Computed values

| compound | symmetry | system | observed | theory | remark | result |
|---|---|---|---|---|---|---|
| CuPt-ordered GaAlAs₂ | - | - | Al0.5Ga0.5As (alloy, F-43m): thermal conductivity = 11 W/(m K) (alloy) | Boltzmann equation in the hybrid HSE06 | - | HSE06 BTE fraction of phonon thermal conductivity arising from intermode tunneling at 300 K 0.18 %; κL,max/κL,min at 300 K (HSE06, BTE) 1.17; phonon thermal conductivity κph in the direction where it is lowest, from the Boltzmann equation with HSE06 at 300 K 39.23 W/mK; avg. phonon linewidth/frequency (300 K, BTE, HSE06) 0.32 %; average κL at 300 K (HSE06, BTE) 43.80 W/mK; isotropically averaged κph for 20 nm grains at 300 K at the HSE06 level 6.67 W/mK |
| rhombohedral Zn₂InSbO₆ | R3, No. 146 | - | - | HSE06 | - | calculated band gap 3.15 eV |
| Li2Ni2Si | R-3m | - | - | r2SCAN | - | mean atomic volume 11.2 Å³/atom |
| orthorhombic Cr₂O(PO₄) | Pnma, No. 62 | - | - | r²SCAN+U | - | compression modulus 157 GPa |
| tetragonal Hg₂Cd₃SeS₄ | I4̄m2, No. 119 | - | - | r2SCAN | - | e-ph coupling parameter for 0.1 doped holes per atom using the r²SCAN functional 0.20; r2SCAN ωln for hole doping of 0.1 per atom 6.3 meV; superconducting critical temperature Tc at a hole doping of 0.1 per atom (anisotropic theory, r2SCAN) 0.0 K; r2SCAN superconducting transition temperature at a doping of 0.1 holes per atom 0.0 K |
| Ag2CuAsS4 | Pc | - | - | r²SCAN+rVV10 | - | enthalpy of formation -0.18 eV atom⁻¹ |
| sulvanite-type copper tantalum selenide | - | - | - | HSE06 | - | magnetic moment 0.00 Bohr magnetons per atom |
| orthorhombic LiSn₂Se₃ | Immm, No. 71 | - | - | r²SCAN+rVV10 | - | enthalpy of formation -0.69 eV atom⁻¹ |
| monoclinic Li₅Fe₅Cr₂O₁₂ | C2, No. 5 | - | - | HSE06, on the structure from r²SCAN+U | - | electronic dielectric constant 5.13 |
| MgHgSeS | P3m1 | - | - | r²SCAN+rVV10 | - | crystal density 5.41 g/cm^3; energy relative to the most stable decomposition products 133 meV atom⁻¹; atomization energy per atom 2.93 eV atom⁻¹ |
| rhombohedral CuGePS | R3m, No. 160 | - | - | r2SCAN | - | magnetic moment 0.00 Bohr magnetons per atom |
| GaAl3As4 | P-43m | - | Al0.75Ga0.25As (alloy, F-43m): refractive index = 3.027 (film, at 1550 nm, m-line grating coupling) | HSEsol, of the electrons alone, at long wavelengths | - | birefringence 0.000; refractive index n 2.970 |
| zinc-blende magnesium selenide | F4̄3m, No. 216 | - | - | r2SCAN | - | shear modulus G 18 GPa; modulus of elasticity 47 GPa |
| monoclinic SiC₄N₄H₁₀ | C2/c, No. 15 | - | - | r2SCAN | - | shear modulus G 17 GPa; modulus of elasticity 44 GPa |
| orthorhombic Sc₂TeS₂ | Immm, No. 71 | - | - | r²SCAN+rVV10 | - | crystal density 3.77 g/cm^3; energy relative to the most stable decomposition products 25 meV atom⁻¹; atomization energy per atom 5.35 eV atom⁻¹ |
| tetragonal MgInAlSe₄ | I4̄, No. 82 | - | - | Boltzmann equation in r²SCAN+rVV10 | - | coherence fraction κC/(κP + κC) at 300 K from r2SCAN BTE calculations 1.00 %; ratio of κL in the most conductive direction to that in the least conductive at 300 K (Boltzmann transport, r²SCAN) 1.46; minimum principal component of κph(300 K) from the BTE at the r²SCAN level 4.79 W/mK; mean fractional phonon linewidth at T = 300 K from r²SCAN Boltzmann transport calculations 1.00 %; average κ_lat (r2SCAN+vdW, 300 K) 5.53 W/mK |
| tetragonal AgCuAl₂Se₄ | I4̄, No. 82 | temperature: 300 | - | r2SCAN | - | phonon thermal conductivity κph in the direction where it is highest, from the Boltzmann equation with r2SCAN at 300 K 1.79 W/mK; directionally averaged lattice thermal conductivity κl at 300 K for a monoisotopic composition (Peierls–Boltzmann equation, r2SCAN) 1.73 W/mK; τ_4ph⁻¹/τ_tot⁻¹ for heat-carrying modes (r2SCAN-BTE, T = 300 K) 22.8 %; phonon mean free path at 50% cumulative lattice thermal conductivity at 300 K (BTE, r2SCAN) 55.6 nm; phononic thermal conductivity κph parallel to the crystallographic a axis at 300 K from the BTE at the r2SCAN level 1.79 W/mK; lattice thermal conductivity along the b axis at 300 K (BTE, r2SCAN) 1.79 W/mK |
| triclinic Hf₄ZrC₄(221̄) surface | P1̄, No. 2 | - | - | r2SCAN | - | WF 3.42 eV |
| Nb2CS2 | R-3m | - | - | optB86b-vdW | - | enthalpy of formation -0.99 eV atom⁻¹ |
| rhombohedral K₂Sn₂O₃ | - | - | - | r²SCAN, harmonic | - | frequency of the lowest-lying optic mode at the Brillouin-zone centre (r²SCAN, imaginary taken as negative) -47 cm^-1; ω_max(Γ) (r2SCAN, no LO-TO splitting) 720 cm^-1; lowest cell-doubling phonon frequency (r2SCAN, negative if imaginary) -48 cm^-1; phonon ω_min (r2SCAN, negative if imaginary, else 0) -48 cm^-1; max. phonon freq. (r2SCAN) 756 cm^-1 |
| monoclinic hafnium molybdate | C2/c, No. 15 | - | - | HSE06 | - | calculated band gap 4.37 eV |
| Li2Mg2Ge5O13 | P-1 | - | - | r2SCAN | - | calculated band gap 3.82 eV |
| orthorhombic Nb₅GaC₂(013) surface | Immm, No. 71 | - | - | r2SCAN | perhaps lowered by a distortion | surface energy σ 2.11 J m⁻² |
| orthorhombic ScAsTe | Pnma, No. 62 | - | - | r2SCAN | - | crystal density 6.09 g/cm^3; energy relative to the most stable decomposition products 53 meV atom⁻¹; atomization energy per atom 4.16 eV atom⁻¹ |